Simulation summary

Task: estimate the r2SCAN result for a Zn atom (neighbours O at 1.94, 1.95 and 2.01 Å; nearest metal Ga at 2.90 Å; 1.91 Å from the defect) at an O vacancy (charge +1; the missing O was bonded to 2 Ga and 2 Zn; nearest metals Ga at 1.6 Å, Zn at 1.9 Å, Zn at 2.4 Å, Ga at 2.4 Å and Zn at 3.5 Å) in amorphous form of InGaZnO4 (remark: a learned potential made the glass; this form is never the stable one in HSE06).
Answer: net s spin on the atom (in its PAW sphere) 0.046 electrons, net p spin on the atom (in its PAW sphere) 0.048 electrons and net d spin on the atom (in its PAW sphere) 0.009 electrons